DFT results

SrO2 (Pnma), Sr 3d core level, reference: strontium, in space group 225 by r2SCAN meta-GGA -> binding energy from the valence band top 132.17 eV, binding energy shift -2.03 eV, initial state part of the shift -3.99 eV, screening part of the shift 1.97 eV
NaCrSeS (R3m), at 300 K by r2SCAN meta-GGA -> cubic forces at classical thermal displacements percent of harmonic 18, four phonon percent of heat carrying phonons scattering 10, tunnelling percent of conductivity 1
CaZn2F6 (C2/m), conduction electrons by r²SCAN + SOC -> Seebeck coefficient at 600 K (doping 1e+18 per cm³) -508 μV/K, Seebeck coefficient at 600 K (doping 1e+19 per cm³) -312 μV/K, Seebeck coefficient at 600 K (doping 1e+20 per cm³) -135 μV/K
CsTbS2 (R-3m), free holes by HSE06 hybrid DFT -> Seebeck coefficient at 600 K (doping 1e+18 per cm³) 679 μV/K, Seebeck coefficient at 600 K (doping 1e+19 per cm³) 482 μV/K, Seebeck coefficient at 600 K (doping 1e+20 per cm³) 289 μV/K, Seebeck coefficient at 600 K (doping 1e+21 per cm³) 136 μV/K
LiTiP2O7 (P21) by r²SCAN+U and HSE06 -> largest longitudinal e 0.34 C/m², largest longitudinal d 2.8 pC/N, largest shear d 4.4 pC/N, size of hydrostatic d 4.9 pC/N, largest longitudinal g 47.6 mV m/N, largest thickness coupling k2 1.3 %
Pb7SnTe8 (Fm-3m) by r²SCAN+rVV10 -> highest phonon frequency 124 cm-1, highest longitudinal phonon frequency at gamma 120 cm-1, mean phonon frequency 70 cm-1, Debye temperature of the mean phonon frequency 133 K, widest phonon gap 0 cm-1, zero point energy 12.9 meV/atom
Ba5Ta2O9(O2) (C2/c), conduction electrons by r²SCAN + SOC -> Seebeck coefficient at 600 K (doping 1e+18 per cm³) -670 μV/K, Seebeck coefficient at 600 K (doping 1e+19 per cm³) -472 μV/K, Seebeck coefficient at 600 K (doping 1e+20 per cm³) -275 μV/K, Seebeck coefficient at 600 K (doping 1e+21 per cm³) -103 μV/K
Sr2(O2)F2 (C2/m) by r2SCAN meta-GGA -> energy of formation -3.15 eV per atom
Tb3FeAlS7 (P63) by r2SCAN meta-GGA -> rms displacement along one axis at 298 K (Tb) 0.093 Å, rms displacement along one axis at 298 K (Fe) 0.107 Å, rms displacement along one axis at 298 K (Al) 0.088 Å, rms displacement along one axis at 298 K (S) 0.090 Å
Tb5NiPb3 (P63/mcm) by r2SCAN meta-GGA (remark: has imaginary modes) -> most imaginary phonon frequency -28 cm-1, highest phonon frequency 151 cm-1
Co3(C2O4)(SeO3)2 (C2/m) by r²SCAN+U -> energy above hull 102 meV/atom, density 4.12 g/cm³
MgWO4 (P2/c), free holes by r²SCAN + SOC -> Seebeck coefficient at 600 K (doping 1e+18 per cm³) 755 μV/K, Seebeck coefficient at 600 K (doping 1e+19 per cm³) 557 μV/K, Seebeck coefficient at 600 K (doping 1e+20 per cm³) 363 μV/K, Seebeck coefficient at 600 K (doping 1e+21 per cm³) 191 μV/K
YGa2 (P6/mmm) by r2SCAN meta-GGA -> phonon energy below which half of the resistivity at 77 K lies 9.1 meV
Ba2La2ZnW2O12 (R-3) by r2SCAN meta-GGA -> electron Frohlich coupling 5.78, mean longitudinal polar phonon 59 meV
CdBeSe2 (I-42d), free holes by HSE06 + SOC -> highest power factor over relaxation time (300 K) 7.7 ×10¹⁰ W/(m K² s), highest power factor over relaxation time (600 K) 25 ×10¹⁰ W/(m K² s), highest power factor over relaxation time (900 K) 43 ×10¹⁰ W/(m K² s)
hexagonal perovskite RbNiCl3, at 300 K by r²SCAN+U -> median free path (heat carriers) 6.1 nm, median speed (heat carriers) 2.8 km/s, median lifetime (heat carriers) 1.8 ps